Compound	System	Method	Remark	Fermi level, counted upwards from the conduction band minimum, at which the ion takes two electrons and parts into a neutral O vacancy and a distant ion (charge +1) [eV]
Cl_O defect in amorphous InGaZnO4 with a low mass density of 5.24 g cm⁻³	at an O site originally bonded to Ga at 1.82 Å, Ga at 1.89 Å, Zn at 2.03 Å	r²SCAN	a learned potential made the glass; not checked against measurements; one site in one model	0.63